Al7Ag in P-6m2 by LDA => N(E) within ~0.2 eV of E_F 0.396 states/eV per atom
WTiO4 in Cmmm, on the lattice of TiVO4 by AM05 => N(E) within ~0.2 eV of E_F 0.617 states/eV per atom
RuSnSr2O6 in I4/m by PBE (remark: doubtful) => N(E) within ~0.2 eV of E_F 0.422 states/eV per atom
RhCu2 in P-3m1 by r2SCAN+rVV10 => N(E) within ~0.2 eV of E_F 0.758 states/eV per atom, Fermi-surface average of v_F 4.093 10⁵ m/s
Ag5CuSb2 in Pm by LDA => N(E) within ~0.2 eV of E_F 0.249 states/eV per atom
Co3Sn2 in R-3m, +4.5% biaxial strain in the (0001) plane, other dimensions held by PBEsol => N(E) within ~0.2 eV of E_F 1.296 states/eV per atom, spin polarisation near the Fermi level -44.11 %, maximum local spin moment 0.638 μB, ΔE vs. the undeformed cell 58.27 meV per atom, average in-plane normal stress (+ tensile, − compressive) 12.25 GPa
beta-tin Ge in I41/amd by GFN1-xTB (tight binding) => N(E) within ~0.2 eV of E_F 0.401 states/eV per atom, Fermi-surface average of v_F 12.49 10⁵ m/s
Bi2Ba in Cmcm by BLYP => N(E) within ~0.2 eV of E_F 0.401 states/eV per atom
ScPb2AsS6 in Fm-3m by r²SCAN => N(E) within ~0.2 eV of E_F 0.503 states/eV per atom
MoFeCuIn in P4mm by PBEsol => N(E) within ~0.2 eV of E_F 0.799 states/eV per atom, Fermi-surface average of v_F 2.940 10⁵ m/s, spin polarisation near the Fermi level -10.41 %, maximum local spin moment 2.156 μB
CaHfCd6 in P4/mmm, +0.8% uniaxial strain along [100] by PBEsol => N(E) within ~0.2 eV of E_F 0.602 states/eV per atom, ΔE vs. the undeformed cell 0.307 meV per atom, applied uniaxial stress (σ > 0 for tension) 0.733 GPa
NaZnSb (sodium zinc antimonide) in P4/nmm by rSCAN (remark: doubtful) => N(E) within ~0.2 eV of E_F 0.070 states/eV per atom
CrB-type calcium monosilicide, -3% uniaxial strain along [010], other dimensions held by PBE => N(E) within ~0.2 eV of E_F 0.418 states/eV per atom, Fermi-surface average of v_F 3.507 10⁵ m/s, ΔE vs. the undeformed cell 7.086 meV per atom, applied uniaxial stress (σ > 0 for tension) -3.229 GPa
Ti4InAl3 in Cmmm by revTPSS => N(E) within ~0.2 eV of E_F 0.873 states/eV per atom
VTaN2 in P4/mmm by revTPSS => N(E) within ~0.2 eV of E_F 0.535 states/eV per atom, spin polarisation near the Fermi level 27.23 %, maximum local spin moment 1.288 μB
Zn4PbSe5 in I4/mmm, at 3 GPa by vdW-DF2 (remark: doubtful) => N(E) within ~0.2 eV of E_F 0.178 states/eV per atom
Ti3HfSi4 in Pmmm by PBE => N(E) within ~0.2 eV of E_F 0.551 states/eV per atom
HfWS2Te2 in P-6m2, +1% biaxial strain in the (0001) plane by rev-vdW-DF2 => N(E) within ~0.2 eV of E_F 0.465 states/eV per atom
Fe2PtNi in Cmmm by PBE => N(E) within ~0.2 eV of E_F 0.641 states/eV per atom, Fermi-surface average of v_F 4.194 10⁵ m/s, spin polarisation near the Fermi level -47.35 %, maximum local spin moment 2.767 μB, ħω_p (directional average) 5.891 eV, directionally averaged resistivity–mean free path product 8.246 10⁻¹⁶ Ω m²
ZrTaC2 in R-3m by LAK => N(E) within ~0.2 eV of E_F 0.254 states/eV per atom, Fermi-surface average of v_F 8.170 10⁵ m/s
Al6NbTi in P4/mmm by PBEsol => N(E) within ~0.2 eV of E_F 0.293 states/eV per atom, polycrystalline shear modulus in the Voigt-Reuss-Hill approximation 102.8 GPa, E_VRH 240.9 GPa, C11 230.0 GPa, C12 96.76 GPa, C13 47.72 GPa
Mn3Ta3Sb2 in Pmm2, +2.4% biaxial strain in the (010) plane by r²SCAN => N(E) within ~0.2 eV of E_F 0.859 states/eV per atom, spin polarisation near the Fermi level -6.42 %, maximum local spin moment 3.499 μB
TiLiO2 in R3m by r²SCAN => N(E) within ~0.2 eV of E_F 0.395 states/eV per atom, Fermi-surface average of v_F 3.843 10⁵ m/s
SiC in P-6m2 by SCAN => N(E) within ~0.2 eV of E_F 0.257 states/eV per atom, Fermi-surface average of v_F 11.57 10⁵ m/s
Au5Ba in P6/mmm, +3% uniaxial strain along [1-100] by PBEsol+SOC (remark: doubtful: the k-mesh, or the interpolation on it, may be too coarse) => N(E) within ~0.2 eV of E_F 0.443 states/eV per atom
Ge2SbAuTe5 in P3m1, -2% biaxial strain in the (0001) plane by rev-vdW-DF2 => N(E) within ~0.2 eV of E_F 0.624 states/eV per atom, ΔE vs. the undeformed cell 4.446 meV per atom, average in-plane normal stress (+ tensile, − compressive) -1.163 GPa
HfTe2 (hafnium(IV) telluride) in P-3m1 by PBE+D3(BJ) => N(E) within ~0.2 eV of E_F 0.296 states/eV per atom, Fermi-surface average of v_F 5.143 10⁵ m/s
NiCo4Fe in P3m1, +1% biaxial strain in the (0001) plane, other dimensions held by PBEsol => N(E) within ~0.2 eV of E_F 0.916 states/eV per atom, spin polarisation near the Fermi level -57.46 %, maximum local spin moment 2.352 μB, ΔE vs. the undeformed cell 3.105 meV per atom, average in-plane normal stress (+ tensile, − compressive) 5.187 GPa
BeGeP2 in R3m, on the lattice of BeGeAs2 by LDA => N(E) within ~0.2 eV of E_F 0.040 states/eV per atom
HAuO2 in Pmn21 by r²SCAN (remark: doubtful: the cell's symmetry or starting geometry may have kept it from a lower structure) => N(E) within ~0.2 eV of E_F 0.364 states/eV per atom
SnCa2PBr3 in P4/mmm by r2SCAN+rVV10 => N(E) within ~0.2 eV of E_F 0.078 states/eV per atom
Na5PF2 in P4/mmm, at 12 GPa by PBE+D4 (remark: doubtful) => N(E) within ~0.2 eV of E_F 0.105 states/eV per atom